Computed values

| Formula | System | Method | Remark | (0/-2) charge transition level above the a-InGa3Zn2O8 VBM [eV] |
|---|---|---|---|---|
| interstitial O near the interface of amorphous HfO2 on amorphous InGa3Zn2O8 | 0.4 Å into the amorphous InGa3Zn2O8 from interface 2, bonded to 1 Ga + 1 Hf + 1 O at charge 0, bonded to 1 Ga + 2 Hf + 1 Zn at charge -2 | r²SCAN | one site in one model; the glass itself may hold the carrier; the same calculation in HSE06 missed its lab check | 0.94 |